r2SCAN gives F on C's site at the Si core of the Frank partial of vacancy type in SiC (P63mc) (4H polytype, Burgers vector 1/4[0001], line along ⟨11-20⟩, fault plane (0001), lowest core structure found, one defect per 12.3 Å of line) a nearest-neighbor distance of F in bulk, q = +1 of 1.79 Å and a net charge on the fluorine atom from Löwdin population analysis, for the bulk defect with total charge +1 of -0.42 e.
r2SCAN predicts that fluorine interstitial at the Ga-core 30-degree Shockley partial in Ga1 Sb1 (F-43m) (Burgers vector 1/6⟨112⟩, line along ⟨110⟩, glide plane (111), core structure: glide set, with its core atoms paired along the line, one defect per 17.3 Å of line) has a nearest-neighbor distance of F in bulk, q = -1 of 2.02 Å and a net charge on the fluorine atom from Löwdin population analysis, for the bulk defect with total charge -1 of -0.56 e.